Computed values

cleavage of bromine from surface-bound TaBr₃, with TaBr₂ and Br both staying adsorbed, on TaSi₂(101̄2) terminated by silicon | harmonic transition-state theory on optB88-vdW//rev-vdW-DF2 (remark: the same calculation in rev-vdW-DF2 missed its lab check on barriers) | base-10 logarithm of the per-site reverse rate constant in s⁻¹ at 300 °C and unit coverages: 9.5
Langmuir–Hinshelwood step H₂O* + Cl* → HCl* + OH* on the Si termination of RhSi(011) (structure type MnP, lattice constants b < a < c) | harmonic transition-state theory on RPBE//rev-vdW-DF2 | base-10 logarithm of the per-site reverse rate constant in s⁻¹ at 300 °C and unit coverages: 10.0
the reaction BH2OC(CH3)(CHC(CH3)(O))* → BHOC(CH3)(CHC(CH3)(O))* + H* on Rh(211) | harmonic transition-state theory on rev-vdW-DF2 (remark: this method missed its lab check on barriers; a bond is so stretched that an adsorbate may be little more than its pieces) | base-10 logarithm of the per-site reverse rate constant in s⁻¹ at 300 °C and unit coverages: 7.4
the reaction CoH(PF3)2* → Co(PF3)2* + H* on Co(0001) | harmonic transition-state theory on r²SCAN+rVV10//rev-vdW-DF2 (remark: the same calculation in rev-vdW-DF2 missed its lab check on barriers; a bond is so stretched that an adsorbate may be little more than its pieces; a ligand is bound by another atom than usual) | base-10 logarithm of the per-site reverse rate constant in s⁻¹ at 300 °C and unit coverages: 5.4
NH₃* + Cl* → NH₂* + HCl* on the Mo/N-terminated β-Mo₂N(001) surface | harmonic transition-state theory on RPBE//rev-vdW-DF2 | base-10 logarithm of the per-site reverse rate constant in s⁻¹ at 300 °C and unit coverages: 11.4
SiI* dissociation to I* and Si* on Si-terminated IrSi(011) (indexed with b < a < c) | harmonic transition-state theory on r²SCAN+rVV10//rev-vdW-DF2 (remark: the same calculation in rev-vdW-DF2 missed its lab check on barriers) | base-10 logarithm of the per-site reverse rate constant in s⁻¹ at 300 °C and unit coverages: 10.0
decomposition of adsorbed CH₂CCHCCH to adsorbed CH₂CCHC and adsorbed CH on Al-terminated θ-CuAl₂(001) | harmonic transition-state theory on optB88-vdW//rev-vdW-DF2 (remark: the same calculation in rev-vdW-DF2 missed its lab check on barriers; the surface itself rearranges) | base-10 logarithm of the per-site reverse rate constant in s⁻¹ at 300 °C and unit coverages: -0.4
the reaction O2* → 2 O* on Ru/Si-terminated CsCl-type RuSi(110) precovered with 13.4 O per nm², 0.97 nm² cell | harmonic transition-state theory on r²SCAN+rVV10//rev-vdW-DF2 (remark: the same calculation in rev-vdW-DF2 missed its lab check on clean surfaces' barriers; the surface itself rearranges; the layer rearranges into a lower form than its reference; the layer has a lower arrangement that the search missed; the layer rearranges into a higher form than its reference, and a lower one may exist; may include a further rebuilding of the surface; the path may rise further; only an estimate, as no saddle converged) | base-10 logarithm of the per-site reverse rate constant in s⁻¹ at 300 °C and unit coverages: -21.6
the reaction SiCl3N(C(CH3)(NCH(CH3)2))(CH(CH3)2)* → iPr-amd* + SiCl3* on Co/Si-terminated CoSi(100), iPr-amd: N,N'-diisopropylacetamidinate | harmonic transition-state theory on optB88-vdW//rev-vdW-DF2 (remark: the same calculation in rev-vdW-DF2 missed its lab check on barriers; only an estimate, as no saddle converged; further bonds break past the saddle) | base-10 logarithm of the per-site reverse rate constant in s⁻¹ at 300 °C and unit coverages: -13.0 | base-10 logarithm of the reactive sticking coefficient at 300 °C: -5.5
SiHCl₃(a) → SiHCl₂(a) + Cl(a) on the Si-terminated (111) face of TiSi₂, Strukturbericht C54 | harmonic transition-state theory on RPBE//rev-vdW-DF2 (remark: a lower path, on which other bonds change too, may exist) | base-10 logarithm of the per-site reverse rate constant in s⁻¹ at 300 °C and unit coverages: 2.5 | base-10 logarithm of the reactive sticking coefficient at 300 °C: -14.7
the reaction cyclo[CCHCHCHCH]* → CHCHCHCHC* on Si-terminated PtSi(011) (axes b < a < c) | harmonic transition-state theory on RPBE//rev-vdW-DF2 (remark: the surface itself rearranges) | log10(k_−1/s⁻¹), reverse step, T = 300 °C: -0.2
the reaction SiBr* → Br* + Si* on Si-terminated hexagonal MoSi2(10-11) | harmonic transition-state theory on rev-vdW-DF2 (remark: this method missed its lab check on barriers; the surface itself rearranges) | base-10 logarithm of the per-site reverse rate constant in s⁻¹ at 300 °C and unit coverages: 5.9